Calculated properties

Q: What does r²SCAN+rVV10 give for SiMe3(NMe2) adsorbed on fluorinated rutile TiO2(110), with 5.2 terminal F and 5.2 bridging F per nm² (coverage 0.87 per nm², intact) (remark: the gap nearly closes, so it's sensitive to the cell and method; the surface is metastable, as it has a lower form)?
A: The energy cost of deforming the surface to its adsorbed geometry is 0.25 eV, the E_def(adsorbate) is 0.24 eV, the interaction energy between the deformed adsorbate and the deformed surface is -1.48 eV and the change in nonlocal dispersion energy on adsorption is -0.45 eV.

Q: What does HSE06 on r²SCAN geometries give for a Ga atom (bonded to 5 O at 1.86 to 2.11 Å) in amorphous InGaZnO4 quenched at 270 K/ps (sample 5, generated by quenching, no defect introduced) (remark: such values missed their lab check; a learned potential made the glass)?
A: The quadrupole interaction constant C_Q of the ⁷¹Ga nucleus is 25.5 MHz.

Task: estimate the r2SCAN result for an O atom (of a hydroxyl; neighbours Zn at 2.07 Å (which has 4 O), Zn at 2.13 Å (4 O), Zn at 2.24 Å (4 O); H at 0.988 Å; 0.99 Å from the defect) at interstitial H (charge -1; as a hydroxyl; nearest metals Zn at 2.2 Å, Zn at 2.4 Å, Zn at 2.4 Å, Zn at 2.4 Å and Zn at 2.4 Å) in amorphous In-Zn mixed oxide with a molar In-to-Zn ratio of 1:3 (remark: such values missed their lab check; a learned potential made the glass; it may ionize in a larger cell; metals trap two of the electrons, and in HSE06 such forms are almost never as stable as charge +1).
Answer: ¹⁷O QCC (C_Q) -5.16 MHz and quadrupolar asymmetry parameter ηQ 0.50

Task: estimate the r²SCAN+SOC result for LaMgSi2 (#141) (crystal structure from r2SCAN).
Answer: average Fermi velocity 6.50 ×10⁵ m/s

Q: What does harmonic transition-state theory on r²SCAN+rVV10//rev-vdW-DF2 give for H loss from SiH2I* to give SiHI* and H* on the Si-terminated (10-11) facet of hexagonal-phase MoSi2 (remark: the same calculation in rev-vdW-DF2 missed its lab check on barriers; the surface itself rearranges; no saddle, as the path falls straight to the products)?
A: The decadic logarithm of the forward rate coefficient in s⁻¹ at 200 °C is 11.9, the decadic logarithm of the forward rate coefficient in s⁻¹ at 300 °C is 12.0, the decadic logarithm of the forward rate coefficient in s⁻¹ at 400 °C is 12.0 and the log10 kb (s⁻¹ per site, unit coverages) at 300 °C is 7.4.

Q: What does harmonic transition-state theory on optB88-vdW//rev-vdW-DF2 give for the reaction of adsorbed hfac with adsorbed N2H4 to give adsorbed Hhfac and adsorbed NH2NH on Rh(111) (Hhfac: hexafluoroacetylacetone (enol), hfac: hexafluoroacetylacetonate) (remark: the same calculation in rev-vdW-DF2 missed its lab check on barriers; the saddle has no imaginary mode on a rigid slab; a lower minimum lies just before the saddle)?
A: The log10 of the forward rate constant in s⁻¹ at 200 °C, per site at unit coverages is 13.0, the log10 of the forward rate constant in s⁻¹ at 300 °C, per site at unit coverages is 12.9 and the log10 of the forward rate constant in s⁻¹ at 400 °C, per site at unit coverages is 12.7.

Q: What does ωB97M-V//r²SCAN+rVV10 give for Al(NMe2)3 adsorbed on amorphous HfO2 with 6.7 OH per nm² (non-dissociative adsorption, θ = 0.84 nm⁻²) (remark: not checked against measurements; one small patch, and a learned potential made the glass; counts from the monomer, though the vapour can be largely dimers; at best metastable, as a reacted form is lower in r2SCAN+rVV10)?
A: The E_slab+ads − E_slab − E_ads,free is -2.52 eV.

Q: What does HSE06 ΔSCF on r²SCAN geometries give for an In atom (neighbours O at 2.10, 2.11, 2.17, 2.18, 2.22 and 2.49 Å; nearest metal Ga at 2.99 Å) in amorphous indium gallium zinc oxide with an atomic ratio of In:Ga:Zn = 2:3:1 (sample 1, generated by quenching, no defect introduced) (remark: not checked against measurements; a learned potential made the glass)?
A: The In 3d chemical shift in binding energy, referenced to the average of all In sites in the defect-free film is 0.15 eV.

Task: estimate the a mean-field microkinetic model on rev-vdW-DF2 (worse than guessing on published processes) result for thermal ALD of CoSi on the cobalt/silicon-terminated (100) face of CoSi with (TMEDA)CoCl2 in the first half-cycle and SiH2Cl2 in the second (doses: 10 Pa for 2 s then 100 Pa for 10 s, with 5 s purges, tmeda: tetramethylethylenediamine) (remark: this model missed its lab check; growth from the precursor alone may be false; the precursor already loosens a ligand as it lands; the model has no sink for the precursor's carbon, so any that stays limits growth; some by-products' volatility is assumed; self-limited growth, off the film's composition).
Answer: net areal density of Co atoms added per cycle at 200 °C 5.0 atoms/nm² and net areal density of Si atoms added per cycle at 200 °C 8.9 atoms/nm²

Task: estimate the r²SCAN-D4//ωB97X-D3(BJ) result for the gas-phase dissociative ionization e⁻ + SbH2(OMe) → SbH(OMe)⁺ + H + 2 e⁻ (remark: not checked against measurements).
Answer: thermochemical threshold Eth(0 K) 10.43 eV

Task: estimate the PBEsol result for layered hexagonal GaN alloyed with Sc (33.3% of the cation sublattice), flat layers imposed (εxx = εyy = -1% referred to the wurtzite phase's (0001) plane, one SQS realization, Ga32Sc16N48) (remark: not checked against measurements).
Answer: a lattice parameter 3.266 Å and c-axis lattice constant 4.910 Å

Task: estimate the scalar-relativistic r²SCAN result for the S–Tc pair (neutral atoms, isolated) (lowest of the calculated electronic states).
Answer: ΔE from the lowest to the next-lowest electronic configuration found at R = 0.6 Å 0.53 eV, ΔE from the lowest to the next-lowest electronic configuration found at R = 0.7 Å 0.03 eV, ΔE from the lowest to the next-lowest electronic configuration found at R = 0.8 Å 0.89 eV, ΔE from the lowest to the next-lowest electronic configuration found at R = 0.9 Å 0.21 eV, ΔE from the lowest to the next-lowest electronic configuration found at R = 1.1 Å 0.17 eV and ΔE from the lowest to the next-lowest electronic configuration found at R = 1.2 Å 0.51 eV